Calculated properties

TiNiP (Pnma), (210) surface, no spin
functional: DFT-r2SCAN
WF: 4.30 eV

InNaSb (P3̄m1), (101̄0) surface plane
functional: r2SCAN+rVV10
WF: 3.19 eV

MnRhGe (P63/mmc), (0001) surface
functional: DFT-r2SCAN
WF: 3.77 eV

Co₄Pd₄Zn (I4/mmm), (100) surface plane
functional: DFT-r2SCAN
WF: 4.36 eV